DFT results

HISS run on CdY₂Ag (space group P4/mmm), +1.2% biaxial strain in the (001) plane finished: calculated E_gap = 0.00 eV
r2SCAN run on ReAg8 (space group I4/mmm) finished: ρ = 11.26 g/cm³, average nearest-neighbor distance = 2.876 Å, cell parameter a = 8.750 Å, length of lattice vector c = 4.041 Å, avg. NN distance at the Ag site (12 neighbors) = 2.899 Å
r2SCAN run on chalcopyrite MgSiP2 (space group I-42d) finished: average κL at 300 K = 26.93 W/(m K), in-plane (⊥ c) lattice thermal conductivity at 300 K = 26.94 W/(m K), κL along the c axis at 300 K = 26.91 W/(m K), directionally averaged lattice thermal conductivity at 300 K without isotope scattering = 27.59 W/(m K)
r²SCAN+SOC run on LaLuSbTe (space group R3m) finished: N(E) within ~0.2 eV of EF = 0.409 states/eV per atom, average Fermi velocity = 6.326 10⁵ m/s
r2SCAN run on NbCoSi (space group P-62m) finished: ρ = 7.510 g/cm³, average nearest-neighbor distance = 2.435 Å, cell parameter a = 6.155 Å, length of lattice vector c = 3.638 Å, avg. NN distance at the Nb site (15 neighbors) = 2.853 Å
HSE06 run on TiNb3 (space group Immm) finished: calculated E_gap = 0.00 eV
r2SCAN run on Cu₄ZnAl (space group C2/m) (remark: doubtful: it relaxed to a cell whose proportions differ from the given one's by over 8%) finished: atomic volume = 12.2 Å^3/atom
AM05 run on BaMgAg₂ (space group R3̄m) finished: lowest ω_opt(Γ) (< 0 if imaginary) = 71.96 cm^-1
r2SCAN run on ScZr₄Ga (space group Cmmm) finished: N(E) within ~0.2 eV of EF = 1.037 states/eV per atom
optB88-vdW run on Hf₄AuC₂S (space group P6̄m2) finished: atomic volume = 15.7 Å^3/atom
PBEsol run on HfAu₃ (space group I4/mmm) finished: E_form = -0.47 eV per atom
HSE06 run on TiZrBi (space group I4/mmm) finished: atomic volume = 22.0 Å^3/atom
HSE06 run on LiNbO3-type MgSnO₃ (remark: doubtful: it includes the strain energy of another functional's geometry) finished: E_form = -2.18 eV per atom
MACE-MPA-0 (machine-learned potential) run on ZrSc3Au4 (space group I4mm) finished: bulk modulus K = 93 GPa
PBEsol run on Na₄H₄TeS₃ (space group P1) finished: direction-averaged hole mass mh (harmonic mean) = 1.021 m_0, arithmetic mean of the Voigt and Reuss shear moduli = 10.80 GPa, isotropic Young's modulus in the Voigt–Reuss–Hill (VRH) scheme = 27.96 GPa, VRH Poisson's ratio = 0.295, speed of sound (longitudinal, polycrystalline) = 3.847 km s⁻¹
MEAM (force field) run on Ti₃Pt₄ (space group I4/mmm), +0.8% uniaxial strain along [100] finished: energy relative to the unstrained structure = 0.128 meV per atom, uniaxial stress (+ tensile, − compressive) = 0.326 GPa
PBEsol run on Ba2CaB2Se4O2 (space group P-1) finished: elastic-constant Debye temperature TD = 237.3 K
r²SCAN+D3(BJ)+SOC run on InGa₅N₆ (space group P3m1) finished: atomic volume = 11.9 Å^3/atom
PET-OMat-S (machine-learned potential) run on ZrIn₃ (space group Fmmm) finished: atomic volume = 22.9 Å^3/atom
r2SCAN run on BaZn₂AlSi (space group Fmm2) finished: N(E) within ~0.4 eV of EF = 0.313 states/eV per atom, largest normal-mode wavenumber at the simulation cell's Brillouin-zone center = 315.5 cm^-1
BLYP+D3 run on ordered In₀.₈Ga₀.₂P₀.₆Sb₀.₄ (space group R3m), -0.8% biaxial strain in the (11-20) plane finished: atomic volume = 29.6 Å^3/atom
LDA run on Ta₃W₂Mo (space group P4/mmm) finished: N(E) within ~0.2 eV of EF = 0.717 states/eV per atom
r2SCAN run on Al₃As₂Sb (space group P3m1), at 2 GPa finished: (V − V0)/V0 = -2.760 %
rSCAN run on Mn₂CoGe (space group F4̄3m), -3% biaxial strain in the (001) plane, other dimensions held (remark: doubtful: the run may have ended in a false, metastable or unconverged electronic or spin state) finished: N(E) within ~0.2 eV of EF = 0.789 states/eV per atom, average Fermi velocity = 3.111 10⁵ m/s, spin polarisation near the Fermi level = -51.04 %, largest on-site spin moment = 3.570 μB